First-principles data

r2SCAN predicts that La2Zn3GaGe4 (space group P-4m2) has a zz component of the La electric-field-gradient tensor in its principal axis system of 0.61 ×10²¹ V/m², a ηQ(La) of 0.69, a La quadrupolar coupling constant CQ (absolute value) of 3.02 MHz, a highest zero-field quadrupole resonance frequency of the La nuclei of 0.614 MHz, a zz component of the Ga electric-field-gradient tensor in its principal axis system of -6.32 ×10²¹ V/m² and a ηQ(Ga) of 0.00. r2SCAN predicts that orthorhombic CaAgAsO4 (space group Cmcm, no. 63) has an elastic stiffness constant C11 of 147 GPa, an elastic stiffness constant C12 of 51.5 GPa, an elastic stiffness constant C13 of 57.9 GPa, an elastic stiffness constant C22 of 174 GPa, an elastic stiffness constant C23 of 83.1 GPa and an elastic stiffness constant C33 of 169 GPa. r2SCAN gives Cs4AmO4 (space group C2/m) an electron effective mass of 4.30 m_0. r2SCAN predicts that monoclinic Pd2Cu4Au3 (space group C2/m, no. 12) has an imaginary part of the interband dielectric function at 3 eV of 8.9 and an imaginary part of the interband dielectric function at 5 eV of 5.3. r2SCAN predicts that tetragonal Nb2MoAl (space group P4/mmm, no. 123) has a theoretical VBM–CBM gap of 0.00 eV. r2SCAN+rVV10 gives triclinic C15H11CrNO3 (space group P-1, no. 2) a Cr quadrupolar coupling constant CQ (absolute value) of 14.1 MHz and a highest zero-field quadrupole resonance frequency of the Cr nuclei of 7.04 MHz. r2SCAN predicts that tetragonal ScNi6B4 (space group I-42m, no. 121) has a perceptual lightness L* of 79, a CIE 1976 a* coordinate of 4, a CIELAB b* of 7 and a C* of 8. r2SCAN+U+rVV10 gives monoclinic C4H6K2MoO11 (space group P21, no. 4) an electron effective mass mn* (density of states) of 19 m_0, an electron effective density of states (Nc) at 300 K of 2.1e+21 cm^-3, an E_CB2 − E_CB1 of 0.00 eV, an effective mass of holes of 44 m_0, a mh* (DOS) of 21 m_0 and an effective DOS Nv (T = 300 K) of 2.4e+21 cm^-3.